Computed values

## Rh-Cu compound RhCu₈ (space group I4/mmm), (110) slab, 21.5 Å thick layer
GGA-PBEsol results
E_vac − EF: 4.70 eV

## Pd₂LaGeSb (space group P4/nmm), (110) slab, 8.9 Å thick layer
mBEEF results
E_vac − EF: 4.19 eV

## tungsten molybdenum germanide WMo₂Ge₆ (space group Immm), (010) slab, 12.3 Å thick layer
r2SCAN meta-GGA results
E_vac − EF: 4.51 eV

## copper germanide Cu₈Ge (space group I4/mmm), (100) slab, 3.8 Å thick layer
GGA-PBEsol results
E_vac − EF: 4.28 eV

## Y3PdZn3Ge2 (space group P-62m), (10-10) surface, 11.8 Å film
r2SCAN meta-GGA results
E_vac − EF: 3.02 eV

## silver tin antimonide AgSn₄Sb₅ (space group I4/mmm), (100) slab, 8.5 Å thick layer
HSE06 hybrid DFT results
E_vac − EF: 4.55 eV

## Co-Cu-Al compound CoCu₅Al₄ (space group C2/m), (010) slab, 5.9 Å thick layer
GGA-PBEsol results
E_vac − EF: 4.70 eV

## lead zinc telluride PbZnTe₂, neutral V(Pb) center in a sheet, supercell of 36 atoms
PBEsol+D3 results
remark: doubtful
E_vac − EF: 5.53 eV

## W-Cr compound WCr, slab cut parallel to the (001) plane, with a thickness of about 12 Å
DFT-LDA results
E_vac − EF: 4.57 eV

## elemental selenium (space group Pm3̄m), (111) slab, 16.1 Å thick layer
WC results
E_vac − EF: 5.06 eV
measured: Se (gray, P3121): work function = 5.9 eV (listed as electronic, not thermal, work function)

## Ru-Al compound RuAl₈ (space group I4/mmm), (001) slab, 7.8 Å thick layer
r2SCAN meta-GGA results
E_vac − EF: 4.46 eV

## double perovskite CuIrSr₂O₆, (100) slab, 5.3 Å thick layer
DFT-LDA results
remark: not the ground state; doubtful
E_vac − EF: 4.81 eV

## Ag-Cu compound Ag₅Cu₃ (space group I4mm), (100) slab, 9.9 Å thick layer
HSE06 hybrid DFT results
E_vac − EF: 4.11 eV

## vanadium thallium fluoride VTlF₂, slab cut parallel to the (112̄0) plane, film thickness ~10 Å, plane indexed on the ordered lattice, In replacing the outermost Tl atoms
HSE06 hybrid DFT results
E_vac − EF: 3.04 eV

## manganese iron germanide MnFeGe (space group Pnma), (001) slab, 11.2 Å thick layer
HSE06 hybrid DFT results
E_vac − EF: 4.23 eV

## Nb6CN2 (space group P-31m), (10-10) surface, 13.8 Å film
rev-vdW-DF2 results
E_vac − EF: 3.90 eV

## Co-Pt compound Co₂Pt (space group I4₁/amd), (001) slab, 5.5 Å thick layer
N12 results
E_vac − EF: 4.74 eV

## HfTiCN (space group P4/mmm), (110) slab, 4.4 Å thick layer
optB88-vdW results
E_vac − EF: 3.09 eV

## Hf2MoPtSi2 (space group Pmn21), (110) surface, 9.7 Å film
GGA-PBEsol results
E_vac − EF: 4.28 eV

## Mg-Ta-Ir-Zn compound MgTaIrZn (space group F4̄3m), (110) slab, 17.7 Å thick layer
DFT-LDA results
E_vac − EF: 4.57 eV

## tantalum tungsten nitride TaWN (space group P4/nmm), (100) slab, 6.1 Å thick layer
HSE12s results
E_vac − EF: 3.74 eV

## tricopper germanide (space group I4/mmm), (100) slab, 14.7 Å thick layer
r2SCAN meta-GGA results
E_vac − EF: 4.69 eV
measured: Cu3Ge (Pmmn): work function = 4.47 eV (epitaxial film on sapphire, average value, Kelvin probe force microscopy)

## V5Mo (space group C2/m), (110) surface, 11.0 Å film
GGA-PBEsol results
E_vac − EF: 3.96 eV

## strontium nickel silicide SrNi₂Si (space group Pmmn), (100) slab, 4.0 Å thick layer
SG4 results
E_vac − EF: 3.23 eV